Ni6Zn2N (#123), In replacing Zn, 1 out of 8 | r²SCAN | density of states within about 0.4 eV of the Fermi energy 0.704 states/eV per atom
NbCl2I2 (Immm) | HSE06+D3(BJ) | computed maximum gap around the Fermi energy 1.889 eV | computed HOMO-LUMO gap 1.889 eV
BaSrHg4 (F-43m) | r²SCAN | volume 29.1 A^3/atom
SiGeC4N8 (P-43m) | MACE-MPA-0 (machine-learned potential) | volume 22.8 A^3/atom
Cd3HgTe4 (Pmm2), neutral Cd-on-Hg antisite, 32-atom cell, from the pure elements | PBEsol | defect formation energy -0.49 eV
(001) CoVO4 surface (#12), 11.8 Å slab | HISS (remark: doubtful: it includes the strain energy of another functional's geometry) | surface energy σ 1.02 J/m²
LiRuO2 (#58) | PBEsol | density of states within about 0.4 eV of the Fermi energy 0.461 states/eV per atom
Ba2Hf3O8 (#12) | r²SCAN (remark: doubtful) | mh* (harmonic average over directions) 2.799 mₑ
(001) NbNi2 surface (#63), 11.0 Å slab | HSEsol | work function φ 4.69 eV
(11-20) Zr4GeC2As surface (#187), 8.4 Å slab | HSE06 | density of states within about 0.2 eV of the Fermi energy 0.277 states/eV per atom
ZnSiSb2 (I-42d) | PBEsol | mh* (harmonic average over directions) 0.088 mₑ | G_Hill 32.12 GPa | aggregate Young's modulus Y (VRH) 81.07 GPa | elastic stiffness constant C11 86.64 GPa | elastic stiffness constant C12 41.39 GPa
(0001) EuOF surface (#166), 6.4 Å slab | PET-OMat-S (machine-learned potential) | surface energy σ 0.79 J/m²
(10-10) Hf4In2BN surface (#164), 14.4 Å slab | HSE06 | computed E_gap 0.00 eV
CuAuO2 (I4122), Ge substituting for Au, 1 in 8 | LDA | density of states within about 0.4 eV of the Fermi energy 0.500 states/eV per atom
Ge2SnCl4F4 (#12) | vdW-DF-cx (remark: doubtful) | conduction-band effective mass 0.91 mₑ
BiGaO3 (#2) | PBEsol (remark: doubtful: it relaxed to a cell whose proportions differ from the given one's by over 8%) | computed maximum gap around the Fermi energy 2.970 eV | computed HOMO-LUMO gap 2.970 eV